Computed values

Q: What does HSE06 on r2SCAN geometries give for a Ga atom (bonded to 4 O; 3.97 Å from the defect) at interstitial H (charge -1; as H on metal; nearest metals Ga at 1.6 Å, Ga at 2.7 Å, Ga at 3.2 Å, Ga at 3.2 Å and Zn at 3.4 Å) in Ga-Zn-O in the amorphous phase (Ga:Zn at. ratio 5:1) (remark: such values missed their lab check; a learned potential made the glass; usually not the lowest form at this charge; includes a lasting rearrangement of the glass; the sign means little, as η is near 1)?
A: The quadrupole coupling C_Q of ⁷¹Ga is 14.4 MHz.